| Formula | Symmetry | System | Theory | Remark | Result |
|---|---|---|---|---|---|
| Cr8Ru5 | - | (10-11) film, about 8 Å thick, with Ta for the outermost Cr | GGA-PBEsol | - | average nearest-neighbour interatomic distance 2.380 Å; out-of-plane distance between the outermost atoms 7.641 Å; nearest-neighbor distance between a substituted site and the rest of the film 2.552 Å |
| CoNi2Si6 | C2/m | (100) surface, 3.8 Å film | r²SCAN | - | average nearest-neighbour interatomic distance 2.279 Å; vertical distance between the film's topmost and bottommost nuclei 2.065 Å; shortest interatomic distance 2.257 Å |
| SrSiAs2O8 | - | (100)-oriented slab, about 12 Å thick (on the ordered crystal's own axes), with S for the outermost O | GGA-PBEsol | - | average nearest-neighbour interatomic distance 1.808 Å; out-of-plane distance between the outermost atoms 12.28 Å; nearest-neighbor distance between a substituted site and the rest of the film 2.268 Å |
| MnFe | #187 | (11-20) slab, 4.9 Å film | GGA-PBEsol | doubtful | average nearest-neighbour interatomic distance 2.351 Å; vertical distance between the film's topmost and bottommost nuclei 3.666 Å; shortest interatomic distance 2.331 Å |
| Ti2NbSi6 | #21 | (001) slab, 19.7 Å film | r²SCAN | - | average nearest-neighbour interatomic distance 2.562 Å; vertical distance between the film's topmost and bottommost nuclei 17.57 Å; shortest interatomic distance 2.518 Å |
| InAlS2 | Ima2 | (010) surface, 18.0 Å film | HSE | - | average nearest-neighbour interatomic distance 2.359 Å; vertical distance between the film's topmost and bottommost nuclei 16.76 Å; shortest interatomic distance 2.148 Å |
| Ta5Sn | #65 | (010) slab, 13.7 Å film | r²SCAN | - | average nearest-neighbour interatomic distance 2.830 Å; vertical distance between the film's topmost and bottommost nuclei 11.35 Å; shortest interatomic distance 2.745 Å |
| Sc2CoAl3 | #194 | (10-10) slab, 4.5 Å film | r²SCAN | - | average nearest-neighbour interatomic distance 2.679 Å; vertical distance between the film's topmost and bottommost nuclei 3.357 Å; shortest interatomic distance 2.508 Å |
| KCuO2 | #63 | (100) slab, 6.7 Å film | HSE | - | average nearest-neighbour interatomic distance 2.000 Å; vertical distance between the film's topmost and bottommost nuclei 4.402 Å; shortest interatomic distance 1.807 Å |
| FeRh2Pt | #119 | (100) slab, 5.7 Å film | r²SCAN | - | average nearest-neighbour interatomic distance 2.627 Å; vertical distance between the film's topmost and bottommost nuclei 3.765 Å; shortest interatomic distance 2.587 Å |
| Ca2SnTe3 | #164 | (10-10) slab, 11.6 Å film | HSE | - | average nearest-neighbour interatomic distance 2.997 Å; vertical distance between the film's topmost and bottommost nuclei 10.56 Å; shortest interatomic distance 2.881 Å |
| Nb2Pd | #140 | (101) slab, 4.0 Å film | r²SCAN | - | average nearest-neighbour interatomic distance 2.485 Å; vertical distance between the film's topmost and bottommost nuclei 2.295 Å; shortest interatomic distance 2.388 Å |